First-principles data

1. monoclinic C18H8Se4 [P2_1/c, No. 14], at the lattice parameters of C18H8S4: r2SCAN+D3(BJ) mh* (harmonic average over directions) 0.968 m0
2. orthorhombic SrSnO3 (strontium stannate) [Imma, No. 74], uniaxially strained by +3.6% along [010], zero transverse strain: HSE06 hybrid DFT ⟨dNN⟩ 2.166 Å, min. Sn–1NN distance 2.055 Å, largest Sn–ligand distance in the first coordination shell 2.122 Å
3. monoclinic Zr2Hf2Se7Te [Pm, No. 6]: BEEF-vdW cell volume per atom 28.4 Å3/atom
4. monoclinic Sc4SbTe4 [C2/m, No. 12], -1% [001] uniaxial strain: r2SCAN+SOC N(E) within ~0.2 eV of EF 0.323 states/eV per atom
5. tetragonal RuIr5Ta2C4 [I4/mmm, No. 139]: TM N(E) within ~0.4 eV of EF 0.407 states/eV per atom
6. Fe4Ni2GaGe [P-4m2]: r2SCAN meta-GGA net magnetization 1.36 μB per atom
7. rhombohedral NiTiO3 (nickel titanate) [R-3, No. 148], ordered, space group R-3, 62% unlike pairs: HSE06 hybrid DFT (remark: not the ground state) maximum site-projected spin moment 1.707 Bohr magnetons [experiment: NiTiO3 (trigonal, R-3): ordered moment = 2.2 μB (for Ni, 4.2 K)]
8. tetragonal Cu2MgI4 [I-42m, No. 121]: DFT (PBEsol) lowest zone-center optical phonon frequency (negative if imaginary) 48.08 cm^-1, average high-frequency dielectric constant 5.117, direction-averaged n(0) 2.262
9. orthorhombic RuYbS3 [Pnma, No. 62]: SevenNet-0 (machine-learned potential) (remark: doubtful: it relaxed to a cell whose proportions differ from the given one's by over 8%) incompressibility 106 GPa
10. Tl3ClBr2 [P-3m1]: r2SCAN meta-GGA (remark: doubtful) mh* (harmonic average over directions) 0.443 m0
11. wurtzite-kesterite ZnAg2SiS4: SCAN (remark: doubtful: it includes the strain energy of another functional's geometry) formation enthalpy -0.61 eV atom⁻¹
12. Na5NpO6 [C2/m], +2.25% biaxial strain in the (100) plane, other dimensions held: HSE06 hybrid DFT calculated electronic band gap 3.28 eV